Simulation summary

MoWPt3Au3 in I4mm, no. 107 was studied in GGA-PBEsol (remark: doubtful: it includes the strain energy of another functional's geometry), where its energy of mixing from Mo2Pt3Au3 and W2Pt3Au3 in the P4mm structure equals -1.470 meV/atom.